DFT results

Task: estimate the DFT-r2SCAN result for the (010) surface of BaCeNi2N2 in Pmn21.
Answer: vacuum work function 2.0 eV

Task: estimate the DFT-r2SCAN result for Al₃Ru in No. 194.
Answer: net magnetization 0.0 μ_B/atom

Task: estimate the DFT-r2SCAN result for TiCuLiF₆ in No. 149.
Answer: computed minimum direct energy gap 0.88 eV

Task: estimate the the Wannier-Mott model (on r2SCAN's masses and permittivity) result for GaTl₃S₃ in No. 2 (remark: by the Wannier-Mott model).
Answer: computed excitonic binding energy entering the optical bandgap 0.04 eV

Task: estimate the vdW-DF3-opt2 result for As₂O₃ in No. 191.
Answer: theoretical density 2.83 g/cm3
Experiment gives As2O3 (phase not stated) a density of 3.86 g/cm³ (printed as specific gravity).

Q: What does r2SCAN, with polar phonons by Feynman's polaron give for RbIO₃ in No. 217?
A: The effective mass of the large electron polaron is 1.281 m0 and the hole large-polaron effective mass is 0.900 m0.

Task: estimate the DFT-PBE result for Cu with 0.185% Zr, 75 nm grains and Σ5(310) boundaries.
Answer: self-diffusion activation energy in the solute-covered boundary 1.36 eV and ΔE_seg -1.80 eV

Q: What does DFT-r2SCAN give for GdPd in Cmcm (remark: the magnetic order is undecided)?
A: The net magnetization is 3.7 μ_B/atom.

Q: What does r2SCAN+rVV10 give for Th₄AcLa in No. 156?
A: The net magnetization is 0.0 μ_B/atom.

Task: estimate the DFT-HSE06 result for AcSBr in P63mc.
Answer: computed band-gap energy 4.3 eV

Q: What does DFT-PBEsol give for SnCdY in No. 62?
A: The net magnetization is 0.0 μ_B/atom.

Q: What does DFT-r2SCAN give for HgSO₄ in No. 31?
A: The net magnetization is 0.0 μ_B/atom.